First-principles data

Compound & Space group & Case & measured & Method & Remark & Electron band mass [mₑ] \\
\hline
tetragonal ScYN2 & P4/nmm, #129 & - & - & SCAN & doubtful & 0.23 \\
ringwoodite (magnesium orthosilicate) & - & - & - & revTPSS & - & 0.37 \\
zinc-blende SiGe & - & under biaxial strain of -0.5% in the (001) plane & - & GLLB-SC & - & 0.27 \\
cubic KTO & Pm-3m, #221 & at 10 gigapascals & KTaO3 (perovskite, Pm-3m) at ambient pressure: electron mass 0.8 m_e (density-of-states, Seebeck coefficient) & PBE & - & 0.39 \\
rhombohedral CdMgTe2 & R3m, #160 & - & - & GLLB-SC & - & 0.14 \\
GaAl2N3 & P3m1 & - & - & PBE & - & 0.24 \\
cubic aluminium phosphide & - & at 2 gigapascals & - & WC & - & 0.31 \\
trigonal GaBPSb & P3m1, #156 & - & - & PBEsol & - & 0.32 \\
sphalerite (zinc sulphide) & - & - & electron mass 0.3 m_e (zincblende, 298 K) & optB88-vdW & - & 0.16 \\
wurtzite beryllia & P63mc, #186 & - & - & PBEsol & - & 0.59 \\
CdInGaTe4 & I-4 & - & - & r2SCAN+rVV10 & - & 0.13 \\
LaOF & R-3m & on the lattice of YOF & - & LDA & - & 1.33 \\
dolomite CaMgC2O6 & R-3 & -2% biaxial strain in the (0001) plane & - & r2SCAN & doubtful & 2.18 \\
hexagonal zinc telluride & P63mc, #186 & at 6 gigapascals & ZnTe (F-43m) at ambient pressure: electron mass 0.12 m_e (average weighted mass) & PBEsol & - & 0.19 \\
cubic strontium sulphide & Fm-3m, #225 & using the CaS cell parameters & - & PBEsol & - & 0.34 \\
tetragonal yttrium thiophosphate & I-4, #82 & - & - & PBEsol & - & 1.39 \\